Computed values

According to PBE0-D3(BJ)/SMD//B3LYP-D4 with no outer waters and a literature proton hydration energy, the aqueous equilibrium [TaO(OH)3(H2O)2] + H3P2O7⁻ + H⁺ ⇌ [Ta(H2P2O7)(OH)3(H2O)] + 2 H2O (ligand, in any protonation state: pyrophosphate) (remark: not checked against measurements, and ωB97M-V/SMD's mean absolute error on binding constants is 8.1 log units) has a log10 of the equilibrium constant at 25 °C of 17.5.
At the HSE06 on r²SCAN geometries level, a Ga atom (bonded to 4 O; 3.25 Å from the defect) at an O vacancy holding two H (charge +2; as one H on metal and a hydroxyl; the missing O was bonded to 2 In, 1 Ga and 1 Zn; nearest metals Zn at 2.0 Å, Ga at 2.1 Å, In at 2.6 Å, In at 2.7 Å and Ga at 3.3 Å) in reduced-density amorphous InGaZnO₄ (ρ = 4.75 g cm⁻³) (remark: such values missed their lab check; a learned potential made the glass) shows a quadrupole coupling C_Q of ⁷¹Ga of -18.6 MHz.
According to PW6B95-D3(BJ)//ωB97X-D3(BJ), the gas-phase reaction MoO2Br2 + Si(CH3)(OSiH3)3 → MoO(OSi(OSiH3)3)(CH3)Br2 (second reactant: a molecular model of a methyl; surface modeled: a low-k organosilicate) (remark: not checked against measurements) has a reaction enthalpy at 298 K of -42.3 kJ/mol.
At the PBEsol ΔSCF on r²SCAN+rVV10 geometries level, a surface Si atom (bonded to 3 Si, and to Si of the adsorbate; 0.3 Å below the adsorbate-free surface's top heavy atom) beside reacted SiF4 (split into F3Si (on Si) and F (on Si)) on adsorbate-free Si(100) with buckled Si-Si dimers in a p(2×2) arrangement (surface coverage 0.85 nm⁻²) (remark: its lab check passed, but had no case like this; other products may be lower) shows a core-level Si 2p3/2 binding energy (from the vacuum level of the adsorbate-free surface, calibrated to one measured line) of 104.59 eV and a core-level Si 2p3/2 binding-energy shift (relative to the substrate's own line) of 0.25 eV.
According to LDA on r²SCAN+rVV10 geometries, a proton bound to O at the 180° domain wall on (100) in tetragonal BaTiO3 (a, b lattice-matched to SrTiO₃, defect charge +1 e, position (0.5, 0.5, 0) in fractions of the non-polar parent unit cell, 1 defect/65 Å² of domain wall) (remark: not checked against measurements; uncorrected for its images' field, which can attract the wall) has a binding energy to the wall (positive if they attract) of 0.031 eV and a size of its energy difference between the two domains of 0.000 eV.
According to ωB97M-V//ωB97X-D3(BJ), CH₃CHFCH₃ → CH₃CHF + CH₃ (gas phase) (parent molecule: 2-fluoropropane) (remark: not checked against measurements) has a bond dissociation energy at 0 K of 3.90 eV.
At the scalar-relativistic Hartree-Fock level, the isolated neutral Rb–In diatomic system (lowest-lying state found, measured from the free-atom dissociation limit) (remark: not checked against measurements) shows an interaction energy (2.2 Å apart) of 4.128 eV, an interaction energy (2.4 Å apart) of 2.309 eV, an interaction energy (2.6 Å apart) of 1.265 eV, an interaction energy (2.8 Å apart) of 0.677 eV and an interaction energy (3 Å apart) of 0.370 eV.
At the r²SCAN+rVV10 level, the reaction Si-CH3 + HF → Si-F + CH4 of one molecule with one Si-CH3 bond in Si₄₀C₄₄H₆₀ model of a-SiC:H at 42 at% H (one representative reaction site, r(Si–C) = 1.88 Å, first shell of attacked Si: 1 H + 3 C, of leaving C: 3 H + 1 Si, at 109°, 111° and 115° from the C–Si bond) (remark: barely checked against measurements; the glass is a bond-switching model; probably about 0.2 eV too low, to judge by coupled cluster on molecules) shows a transition-state energy (relative to the free gas and the empty glass) of 1.46 eV and an activation barrier (from the molecule's lowest state beside the bond) of 1.34 eV.
At the PBE0-D3(BJ) level, the gas-phase reaction Al(CH3)2Cp → Al(cyclo[CCHCHCHCH])(CH3) + CH4 (remark: not checked against measurements) shows a reaction enthalpy at 298 K of 207.8 kJ/mol and a reaction entropy at 298 K and 1 bar of 125 J/(mol K).
At the r²SCAN+rVV10 level, a Mo atom (in ClMoO2; bonded to 2 O and Cl, and to 2 Co of the surface) of reacted MoO2Cl2 (split into ClMoO2 (on Co) and Cl (on Co)) on clean Co(0001) surface (surface coverage 1.19 nm⁻²) (remark: other products may be lower) shows a shortest bond length Mo-O of 1.68 Å, a longest bond length Mo-O of 1.88 Å, a bond length Mo-Cl of 2.33 Å, a shortest bond length Mo-Co (to the surface) of 2.32 Å, a longest bond length Mo-Co (to the surface) of 3.05 Å and a height above the adsorbate-free surface's top heavy atom of 2.1 Å.
At the DFT (r2SCAN) level, a substitutional Pd impurity at the Zr site in t-zirconia shows a Bader charge of the Pd atom (defect charge -4) of 0.09 e.
At the transition-state theory on r²SCAN+rVV10 level, the reaction Mo(NMe2)4 → C8H23MoN4* + H* (by C-H scission, on the surface's metal atoms; Mo(NMe2)4 = tetrakis(dimethylamido)molybdenum) at a full inhibitor layer of bis(dimethylamino)dimethylsilane (bound by SiMe2(NMe2)2 → SiC4H12N* + C2H6N*; 1.1 per nm²), less one molecule per cell, on bare (100) face of TiN (10 Pa gas pressure, 1.78 nm² cell) (remark: not checked against measurements; with estimated vibrations) shows a Arrhenius activation energy of the reaction from the adsorbed state (250 °C) of 2.38 eV, a log10 of the prefactor of the reaction from the adsorbed state in s⁻¹ (250 °C) of 13.1, a log10 of the rate constant of the reaction from the adsorbed state in s⁻¹ (250 °C) of -9.9, a log10 of the reverse rate constant in s⁻¹ (250 °C) of -5.8 and a log10 of the reaction probability per collision (250 °C) of -2.8.
According to r²SCAN on r²SCAN+rVV10 geometries, a C atom (in C3H9Si; bonded to 3 H and Si; one of 3 alike) of the adsorbed product of the step O-H* + SiMe3(NMe2) → O-SiMe3* + HNMe2 on β-Si₃N₄(0001) termination carrying 6.0 OH + 6.0 NH per nm² (surface coverage 0.67 nm⁻²) (remark: the surface is metastable, as it has a lower form; the product may have lower forms) has a Bader charge of C (ground state) of -0.77 e, a Bader charge of C (with the core hole, counting its charge) of -1.42 e, an adsorbate's gain of Bader electrons with the core hole (which overstates the charge transfer) of 0.08 and a range of the initial-state C 1s shifts over the like atoms (highest less lowest) of 0.11 eV.
According to r²SCAN + spin-orbit coupling + Boltzmann transport, Pt2Si (I4/mmm) (remark: the same calculation in r2SCAN missed its lab check) has a phonon-limited resistivity at 673 K (along a) of 13.3 μΩ cm, a phonon-limited resistivity at 673 K (along c) of 10.8 μΩ cm and a phonon-limited resistivity at 673 K (averaged over directions) of 12.4 μΩ cm.
According to B2GP-PLYP-D3(BJ)//ωB97X-D3(BJ), the electron-induced heterolytic dissociation ReO₂(NH₂) → ReO₂⁻ + NH₂⁺ in the gas phase (remark: not checked against measurements) has a thermochemical threshold energy at 0 K of 13.46 eV.
According to DFT (r2SCAN), an O atom (bonded to 4 Zn; 3.74 Å from the defect) at an O vacancy holding one H (charge +1; as H on metal; the missing O was bonded to 2 Ga and 1 Zn; nearest metals Ga at 1.7 Å, Zn at 2.9 Å, Ga at 3.0 Å, Zn at 3.4 Å and Zn at 3.4 Å) in gallium zinc oxide (amorphous, 1 Ga per 2 Zn) (remark: such values missed their lab check; a learned potential made the glass) has a quadrupole coupling C_Q of ¹⁷O of 4.41 MHz and a field-gradient asymmetry η of 0.13.